DFT-HSE06 predicts that TiCuAl2 (Imm2) (on the lattice of CoCuAl2) (remark: without LO-TO splitting) has a highest phonon wavenumber at q = 0 (without LO–TO splitting) of 517 cm-1. DFT-r2SCAN gives hexagonal VB₂ (remark: without LO-TO splitting) a highest phonon wavenumber at q = 0 (without LO–TO splitting) of 935 cm-1. DFT-HSE06 gives Sr₂CoZnO₂Se₂ (No. 156) (-1.5% uniaxial strain along [11-20]) (remark: not the ground state; without LO-TO splitting) a highest phonon wavenumber at q = 0 (without LO–TO splitting) of 630 cm-1. DFT-PBEsol gives Ca₃ZnAl₃Cd₂ (No. 189) (remark: without LO-TO splitting) a highest phonon wavenumber at q = 0 (without LO–TO splitting) of 255 cm-1. DFT-r2SCAN gives KTlSeS (Ima2) (+1.5% uniaxial strain along [010]) (remark: without LO-TO splitting) a highest phonon wavenumber at q = 0 (without LO–TO splitting) of 271 cm-1. DFT-r2SCAN gives Zr₂VMo (No. 225) (remark: not the ground state; without LO-TO splitting) a highest phonon wavenumber at q = 0 (without LO–TO splitting) of 220 cm-1. DFT-r2SCAN gives ScCuS₂ (No. 156) (remark: without LO-TO splitting) a highest phonon wavenumber at q = 0 (without LO–TO splitting) of 371 cm-1. DFT-r2SCAN gives SrCaY₂Au₄Zn₄ (No. 12) (-2.4% biaxial strain in the (001) plane) (remark: without LO-TO splitting) a highest phonon wavenumber at q = 0 (without LO–TO splitting) of 195 cm-1. DFT-r2SCAN gives HgBe₃S₂Se₂ (No. 25) (-0.8% biaxial strain in the (001) plane) (remark: without LO-TO splitting) a highest phonon wavenumber at q = 0 (without LO–TO splitting) of 605 cm-1. DFT-PBEsol predicts that BaCuGaSi₂ (No. 119) (remark: without LO-TO splitting) has a highest phonon wavenumber at q = 0 (without LO–TO splitting) of 365 cm-1. PET-OMAD-S+D3(BJ) (machine-learned potential) gives BaCa₃ZnTe₅ (No. 8) (remark: without LO-TO splitting) a highest phonon wavenumber at q = 0 (without LO–TO splitting) of 220 cm-1. r2SCAN+D3(BJ)-ATM predicts that Be₂CdZnS₄ (No. 156) (remark: without LO-TO splitting) has a highest phonon wavenumber at q = 0 (without LO–TO splitting) of 618 cm-1.